Calculated properties

formula, symmetry, method, remark, result, observed
pyrite-type zinc diselenide, -, HSE06, -, calculated band gap 1.66 eV, -
zincblende magnesium telluride, -, r2SCAN, -, enthalpy of formation -1.06 eV/atom, "MgTe (wurtzite, P63mc): formation enthalpy = -209.3 kJ/mol (298 K)"
BaLaCuSe3(100), Pnma, r²SCAN+rVV10, perhaps lowered by a distortion, surface energy σ 0.73 J m-2, -
BiGeSe3, P-31m, HSE06+D3, -, magnetic moment 0.00 Bohr magnetons per atom, -
Ca2BiScO6, P21/c, HSE06, -, calculated min. direct gap 4.10 eV; calculated Eg^SOC 3.95 eV; density ρ 5.59 g cm⁻³; decomposition energy (negative if stable) -20 meV per atom, -
Pb2ZrSe4, Pbam, r²SCAN+rVV10, -, density ρ 6.96 g cm⁻³; decomposition energy (negative if stable) 41 meV per atom; cohesive energy per atom 4.30 eV/atom, -
Zr3TaC2N2(01-18), R-3m, the study of adsorption in HSE06 (starting from r²SCAN's structures), -, DFT-HSE06 adsorption energy of atomic oxygen -0.568 eV, -
Ge3TeSe2, P3m1, r2SCAN, -, splitting between the spin-up and spin-down conduction band minima 0.00 eV; interband spacing to the next-higher band at the electron band edge 0.40 eV; minimum splitting between the top two valence bands near the VBM 0.48 eV; lowest hole effective mass in any crystal direction 0.21 mₑ; effective hole mass mh* along the direction of largest mass 0.22 mₑ; abs(Ev↑ − Ev↓) 0.00 eV, -